Formula & Case & Theory & Q$_{Bader}$(C solute) [e] \\
\hline
carbon atom occupying an interstitial hole at the (101) twin grain boundary in MnP-type NiSi & most stable site, one solute atom per 1.01 nm² & r2SCAN meta-GGA & -2.69 \\